Simulation summary

gas-phase reaction [SbI3]2 → 2 SbI3 by CCSD(T)//PBE0-D3(BJ) (remark: not checked against measurements; the dimer is a loose pair) => dissociation enthalpy at 298 K 33.9 kJ/mol
single W adatom on the Mo_0.75Ni_0.25 top layer of Mo(110) by PBEsol (remark: the same calculation in r2SCAN+rVV10 missed its lab check on metal adatoms; the added element's arrangement is assumed) => adsorption energy from the free atom (negative if bound) -7.604 eV
gas-phase dissociative electron attachment e⁻ + Zr(iPr)Cl3 → ZrCl3 + iPr⁻ by B2GP-PLYP-D3(BJ)//ωB97X-D3(BJ) (remark: not checked against measurements) => thermochemical threshold energy at 0 K 3.09 eV
ZrO2 in Pca21, boron on the zirconium site by DD-RSH-CAM => distance from the B atom to its nearest neighbour, O (charge +3) 1.34 Å, displacement of the B atom from the lattice site (charge +3) 1.24 Å, distance from the B atom to its nearest neighbour, O (charge +2) 1.41 Å, displacement of the B atom from the lattice site (charge +2) 1.17 Å, distance from the B atom to its nearest neighbour, O (charge +1) 1.46 Å, displacement of the B atom from the lattice site (charge +1) 1.01 Å